Simulation summary

[GGA-PBE] In2Ga2PAs3 in C2: formation energy = -0.29 eV/atom